Simulation summary

## barium silver antimonide (Ba2AgSb) (No. 225)
SevenNet-l3i5 (machine-learned potential) results
remark: without LO-TO splitting
ω_max(Γ): 73 cm-1

## IrO2 (P42/mnm), +0.5% biaxial strain in the (110) plane
GGA-PBE results
remark: without LO-TO splitting
ω_max(Γ): 711 cm-1
experiment: unstrained IrO2 (rutile, P42/mnm): highest zone-centre phonon = 752 cm⁻¹ (A1g, highest of Raman-active modes only, Raman scattering)